Computed values

Si(100)-(2×1)-H phase with all dimers doubly occupied as H–Si–Si–H, gain peak (mostly the Si-H stretch of SiH bonded to three Si; the higher in wavenumber of 2 such) in the infrared difference spectrum (after less before, reacting groups only, field normal to the surface, 20 cm-1 line width) of the step Si-H* + CoCp2 → Si-C5H5* + CoH(C5H5), 1.2 nm² cell by r2SCAN+rVV10 (remark: not checked against measurements; the product may have lower forms) -> IR band strength gained per cell, quoted for a single line with the same peak height 12 km/mol
hydroxylated α-cristobalite SiO2(101) (single silanols, 4.9 OH/nm²), gain peak (mostly the symmetric C-H stretch of CH3 bonded to In) in the infrared difference spectrum (after less before, reacting groups only, field normal to the surface, 20 cm-1 line width) of the step O-SiMe3* + InMe3 → O-InMe2* + SiMe4 (earlier: SiMe3(NMe2) binds at O-H and loses NMe2 as HNMe2), 1.6 nm² cell by r2SCAN+rVV10 (remark: not checked against measurements; the product may have lower forms) -> IR band strength gained per cell, quoted for a single line with the same peak height 3.6 km/mol
β-Si3N4(0001) (NH2: 6.0 nm⁻², NH: 6.0 nm⁻²), gain peak (mostly the antisymmetric C-H stretch of CH3 bonded to N) in the infrared difference spectrum (after less before, reacting groups only, field normal to the surface, 20 cm-1 line width) of the step N-Hf(NH2)(NMe2)2* + NH3 → N-Hf(NH2)2(NMe2)* + HNMe2 (earlier: Hf(NMe2)4 binds at N-H and loses NMe2 as HNMe2, then NH3 replaces the grafted group's NMe2 with NH2, releasing HNMe2), 1.5 nm² cell by r2SCAN+rVV10 (remark: not checked against measurements; the product may have lower forms) -> IR band strength gained per cell, quoted for a single line with the same peak height 3.5 km/mol